DFT results

* BaPd2Sn in Pmmn: PBEsol shear modulus 17 GPa, Young's modulus 47 GPa